Relaxed structures from a DFT study of the aqueous cleavage of the In-N bond of In(OH)2(H2O)-NHIn(OH)2(H2O) (a cluster model of InN) by H3PO4; 3 further explicit waters

They can include metastable forms and fragments. Learned potentials proposed many of the starting structures.

An intermediate (18 H, 2 In, 1 N, 13 O and 1 P atoms, singlet), relaxed in B3LYP-D4 in a continuum of water:
35
pbc="F F F"
O -3.769 -1.737 1.415
In -1.859 -1.375 0.722
O -1.73 -3.715 1.03
O -1.004 -0.784 2.778
N 0.227 -1.524 0.189
In 1.346 0.373 0.135
O 2.841 2.063 0.006
O 0.909 0.835 2.15
O 3.311 -0.803 0.339
O -1.096 0.359 -2.845
P 0.063 1.194 -2.297
O 0.366 2.413 -3.162
O 1.353 0.321 -2.074
O -0.245 1.641 -0.8
O -2.31 -1.458 -1.502
O -2.303 0.83 0.446
O 2.431 3.644 -2.062
H -4.255 -0.9 1.437
H 2.816 2.624 0.799
H -0.239 -0.117 2.625
H 3.267 -1.56 0.947
H 0.31 -1.981 -0.723
H 2.694 2.68 -0.78
H 1.699 0.782 2.709
H 4.057 -0.26 0.645
H 0.673 -2.155 0.86
H -1.212 -4.189 0.358
H -2.601 -4.146 1.036
H -1.651 -0.338 3.347
H -3.255 -1.337 -1.688
H -1.818 -0.72 -2.029
H -1.521 1.228 -0.083
H -2.325 1.305 1.292
H 1.657 3.21 -2.539
H 3.175 3.596 -2.681

An intermediate (18 H, 2 In, 1 N, 13 O and 1 P atoms, singlet), relaxed in B3LYP-D4 in a continuum of water:
35
pbc="F F F"
O -3.533 -2.68 1.396
In -2.275 -1.18 0.747
O -3.272 0.602 0.322
O -1.658 -0.27 2.786
N -0.234 -1.846 0.58
In 1.228 -0.212 0.531
O -2.336 -1.522 -1.542
O 0.859 0.299 2.552
O 3.024 1.099 0.234
O -2.112 1.962 -1.514
P -0.589 1.522 -1.699
O 0.115 2.633 -2.449
O -0.559 0.173 -2.446
O -0.023 1.332 -0.268
O 2.891 -1.724 1.098
O 1.679 -0.879 -1.613
O 2.662 2.836 -1.695
H -4.452 -2.375 1.349
H -3.196 -1.299 -1.93
H -1.757 -0.903 3.515
H 3.258 1.6 1.032
H -0.136 -2.437 -0.249
H -1.67 -0.879 -1.957
H 1.051 1.234 2.718
H 2.891 1.78 -0.503
H -0.028 -2.448 1.382
H -2.595 1.424 -0.781
H -3.325 1.147 1.122
H -0.666 -0.009 2.769
H 2.763 -2.104 1.983
H 3.775 -1.319 1.116
H 0.86 -0.538 -2.1
H 2.438 -0.42 -2.008
H 1.714 2.771 -2.014
H 3.209 2.628 -2.467

The products' complex (18 H, 2 In, 1 N, 13 O and 1 P atoms, singlet), relaxed in B3LYP-D4 in a continuum of water:
35
pbc="F F F"
O -3.952 -1.88 0.711
In -2.113 -0.969 0.311
O -0.664 -2.506 0.296
O -1.688 -0.367 2.32
N -2.645 1.158 -0.144
In 1.721 0.53 0.949
O 0.118 1.328 2.235
O 3.241 0.818 2.332
O 2.08 2.629 0.166
O 0.217 0.358 -0.597
P 0.354 0.852 -2.067
O 1.001 2.215 -2.146
O -0.951 0.687 -2.81
O 1.462 -0.149 -2.751
O 1.39 -1.608 1.411
O 3.219 -0.261 -0.621
O -2.402 -1.264 -1.959
H -0.662 0.604 2.328
H 3.026 2.838 0.099
H -1.38 -1.124 2.84
H 0.535 -2.008 0.944
H -2.137 1.797 0.472
H 0.436 1.524 3.13
H 3.568 -0.043 2.631
H 1.722 2.607 -0.782
H -3.645 1.339 -0.024
H -2.393 1.396 -1.109
H -0.438 -2.75 -0.614
H -4.31 -2.264 -0.103
H 1.291 -1.776 2.361
H 1.118 -1.045 -2.906
H 2.787 -0.298 -1.507
H 3.992 0.317 -0.726
H -1.828 -0.56 -2.407
H -2.068 -2.123 -2.262

The reactants' complex (18 H, 2 In, 1 N, 13 O and 1 P atoms, singlet), relaxed in B3LYP-D4 in a continuum of water:
35
pbc="F F F"
O -0.377 -2.28 -1.416
In -0.271 -0.268 -2.137
O -1.164 -0.5 -3.977
O 1.942 -0.534 -2.183
N -1.192 0.605 -0.368
In -1.26 -0.535 1.486
O -0.381 1.175 2.645
O -1.588 -1.612 3.224
O -2.309 -2.18 0.254
O 3.977 2.296 0.478
P 2.433 1.764 0.528
O 1.738 2.622 -0.513
O 2.475 0.269 0.164
O 1.932 1.973 1.95
O -3.368 0.376 1.901
O 0.419 1.878 -2.577
O 0.718 -1.523 0.973
H -0.199 -2.945 -2.097
H -1.631 -2.395 -0.475
H 2.255 -0.195 -1.262
H 2.171 -1.477 -2.207
H -0.71 1.488 -0.178
H 0.559 1.485 2.357
H -0.757 -2.024 3.505
H -2.425 -2.99 0.775
H -2.15 0.871 -0.618
H 4.555 1.83 1.104
H -1.175 0.35 -4.443
H -0.322 0.957 3.589
H -3.987 0.302 1.155
H -3.814 -0.056 2.649
H 0.998 1.919 -3.354
H 0.984 2.185 -1.783
H 1.4 -0.825 0.724
H 0.527 -2.005 0.128
